Simulation summary

Task: estimate the r2SCAN+rVV10 result for bcc Cs(110) with a bcc Mo(110) overlayer.
Answer: work per unit area to separate the interface into two free surfaces 1.01 J/m2, shortest interfacial contact distance 3.42 angstrom and work function of Mo minus that of Cs 2.73 eV

Task: estimate the r2SCAN+rVV10 result for P-3m1 La2O2S(0001) on Fm-3m BaTe(100).
Answer: work per unit area to separate the interface into two free surfaces 0.603 J/m2, shortest interfacial contact distance 2.56 angstrom and dipole-induced potential shift at the interface -0.561 eV

Task: estimate the r2SCAN+rVV10 result for tetragonal PrOBr(001) with a rhombohedral Bi2Se3(0001) overlayer.
Answer: work per unit area to separate the interface into two free surfaces 0.200 J/m2, shortest interfacial contact distance 3.52 angstrom and dipole-induced potential shift at the interface 0.0345 eV

Q: What does r2SCAN+rVV10 give for R-3m RbLuO2(10-14) on P63mc ZnO(10-10), fit 4?
A: The work per unit area to separate the interface into two free surfaces is 1.14 J/m2, the shortest interfacial contact distance is 1.94 angstrom and the dipole-induced potential shift at the interface is -2.33 eV.

Q: What does r2SCAN+rVV10 give for cubic BaSnO3(100) with a tetragonal BaWO4(001) overlayer?
A: The work per unit area to separate the interface into two free surfaces is 1.41 J/m2, the shortest interfacial contact distance is 2.07 angstrom and the dipole-induced potential shift at the interface is -0.00681 eV.

Task: estimate the r2SCAN+rVV10 result for orthorhombic CaH2(100) with an orthorhombic NiSi(011) overlayer (remark: this method failed a lab check: work of separation).
Answer: work per unit area to separate the interface into two free surfaces 1.50 J/m2

Task: estimate the r2SCAN+rVV10 result for Fddd TiSi2(010) on R-3m PdCoO2(01-15).
Answer: work per unit area to separate the interface into two free surfaces 3.36 J/m2, shortest interfacial contact distance 1.70 angstrom and work function of TiSi2 minus that of PdCoO2 0.273 eV

Q: What does r2SCAN+rVV10 give for body-centered tetragonal In(101) with an antiperovskite Ti3AlN(111) overlayer?
A: The work per unit area to separate the interface into two free surfaces is 2.47 J/m2, the shortest interfacial contact distance is 2.65 angstrom and the work function of Ti3AlN minus that of In is 0.651 eV.

Q: What does r2SCAN+rVV10 give for hexagonal V2AlC(0001) with a hexagonal Cr2AlC(0001) overlayer?
A: The work per unit area to separate the interface into two free surfaces is 6.63 J/m2, the shortest interfacial contact distance is 2.67 angstrom and the work function of Cr2AlC minus that of V2AlC is -0.237 eV.

Q: What does r2SCAN+rVV10 give for hexagonal MoSe2(0001) with a cubic ZrOS(100) overlayer, lattice match 2?
A: The work per unit area to separate the interface into two free surfaces is 0.627 J/m2, the shortest interfacial contact distance is 2.85 angstrom and the dipole-induced potential shift at the interface is -0.00419 eV.

Q: What does r2SCAN+rVV10 give for tetragonal SnO2(100) with a hexagonal AcCl3(11-20) overlayer?
A: The work per unit area to separate the interface into two free surfaces is 0.671 J/m2, the shortest interfacial contact distance is 2.47 angstrom and the dipole-induced potential shift at the interface is -0.343 eV.

Q: What does r2SCAN+rVV10 give for tetragonal TaO2(110) with a monoclinic TaS3(10-1) overlayer?
A: The work per unit area to separate the interface into two free surfaces is 0.724 J/m2 and the shortest interfacial contact distance is 2.36 angstrom.